Formula, Space group, Case, lab value, Method, Result
Sn2PI, Pmc21, "-2.25% biaxial strain in the (100) plane, other dimensions held", -, DFT (LDA), total DOS at the Fermi energy 0.252 states/eV per atom
cubic titanium nitride, "Fm-3m, #225", with the lattice vectors of ZrN, -, r2SCAN+rVV10, total DOS at the Fermi energy 0.584 states/eV per atom; Fermi-surface average of vF 5.537 10⁵ m/s
rock-salt silicon carbide, -, -, "SiC (phase not stated): shear modulus = 170 GPa (ceramic, sintered plate, average of nine points, ultrasonic pulse-echo), Poisson's ratio = 0.19 (298 K); SiC (α, P63mc): Young's modulus = 490 GPa (single crystal, whisker, tensile modulus along whisker axis)", DFT (PBE), total DOS at the Fermi energy 0.163 states/eV per atom; Fermi-surface average of vF 4.834 10⁵ m/s; arithmetic mean of the Voigt and Reuss shear moduli 197.2 GPa; Young's modulus E in the Hill approximation 467.1 GPa; total energy with respect to the R3m structure 737.7 meV/atom; polycrystalline Poisson's ratio ν (Hill average) 0.184
hexagonal AlRu₃W₃Si₂, "P-62m, #189", -, -, PW91, total DOS at the Fermi energy 0.706 states/eV per atom
hexagonal titanium disulfide, "P6₃/mmc, #194", P = 4 GPa, -, GFN1-xTB (tight binding), total DOS at the Fermi energy 0.427 states/eV per atom
orthorhombic VRb₂PAs, "Immm, #71", P = 3 GPa, -, DFT (LDA), total DOS at the Fermi energy 0.401 states/eV per atom; spin polarization ratio near the Fermi energy 32.05 %; largest local magnetic moment (spin contribution) 1.983 μ_B
trigonal MoNbSe₃S, "P3m1, #156", ε_biax = +1.5% in the (0001) plane, -, r2SCAN+rVV10, total DOS at the Fermi energy 0.496 states/eV per atom
orthorhombic indium bismuthide, "Pmmn, #59", -3% biaxial (001) strain at constant perpendicular cell length, -, RPBE+D3, total DOS at the Fermi energy 0.418 states/eV per atom
cubic NbTa₃C₄, "Pm-3m, #221", +2.4% biaxial (001) strain at constant perpendicular cell length, -, PBE+SOC, total DOS at the Fermi energy 0.366 states/eV per atom
trigonal MoTaS₂Se₂, "P3m1, #156", -, -, rev-vdW-DF2, total DOS at the Fermi energy 0.499 states/eV per atom
orthorhombic TiSiTe₂, "Pmm2, #25", -, -, rev-vdW-DF2, total DOS at the Fermi energy 0.527 states/eV per atom
PtRu2GaAl2, Cmmm, -, -, DFT (r2SCAN), total DOS at the Fermi energy 0.202 states/eV per atom
orthorhombic AuCoMg, "Amm2, #38", -, -, DFT (PBEsol), total DOS at the Fermi energy 0.782 states/eV per atom; spin polarization ratio near the Fermi energy -55.54 %; largest local magnetic moment (spin contribution) 1.613 μ_B
hexagonal Co₃Hf₃Ge₂Si, "P-62m, #189", -, -, DFT (PBE), total DOS at the Fermi energy 0.712 states/eV per atom; spin polarization ratio near the Fermi energy -9.92 %
tetragonal CoMn, "P4/mmm, #123", ε_biax = -1% in the (110) plane, -, LDA (VWN), total DOS at the Fermi energy 1.362 states/eV per atom; Fermi-surface average of vF 3.110 10⁵ m/s; spin polarization ratio near the Fermi energy 5.84 %; largest local magnetic moment (spin contribution) 0.492 μ_B
orthorhombic MnW, "Cmmm, #65", -, -, vdW-DF-cx, total DOS at the Fermi energy 0.849 states/eV per atom; Fermi-surface average of vF 4.531 10⁵ m/s; spin polarization ratio near the Fermi energy 39.11 %; largest local magnetic moment (spin contribution) 1.411 μ_B
tetragonal VSiC₂, "P-4m2, #115", -, -, DFT (r2SCAN), total DOS at the Fermi energy 0.385 states/eV per atom; Fermi-surface average of vF 3.165 10⁵ m/s; largest local magnetic moment (spin contribution) 0.763 μ_B
tetragonal Ti₂CN, "P4/mmm, #123", +2% strain applied along the [100] axis, -, DFT (r2SCAN), total DOS at the Fermi energy 0.308 states/eV per atom; Fermi-surface average of vF 6.191 10⁵ m/s; energy relative to the unstrained structure 5.979 meV/atom; σ_uniaxial (tensile > 0) 9.603 GPa
rock-salt NbC, Fm-3m, -, -, PW91, total DOS at the Fermi energy 0.362 states/eV per atom; Fermi-surface average of vF 8.210 10⁵ m/s
W, Im-3m, -, "shear modulus = 150 GPa (soft), Young's modulus = 407 GPa (wire), C11 = 523.3 GPa (single crystal, 300 K, adiabatic), C12 = 207 GPa (single crystal)", SCAN, total DOS at the Fermi energy 0.408 states/eV per atom; Fermi-surface average of vF 8.905 10⁵ m/s; arithmetic mean of the Voigt and Reuss shear moduli 158.5 GPa; Young's modulus E in the Hill approximation 409.7 GPa; elastic stiffness c11 567.1 GPa; elastic stiffness c12 209.5 GPa
ZrSeTe, P3m1, at 2 GPa, -, PBE+rVV10L, total DOS at the Fermi energy 0.276 states/eV per atom; Fermi-surface average of vF 4.240 10⁵ m/s
FeMnBr₄, -, 2D sheet, -, RPBE, total DOS at the Fermi energy 0.840 states/eV per atom; spin polarization ratio near the Fermi energy -100 %; largest local magnetic moment (spin contribution) 4.355 μ_B
trigonal TaWS₂Se₂, "P3m1, #156", -, -, DFT (LDA), total DOS at the Fermi energy 0.492 states/eV per atom
trigonal Cu₂MgS₂Se, "P3m1, #156", P = 2 GPa, -, DFT (LDA), total DOS at the Fermi energy 0.669 states/eV per atom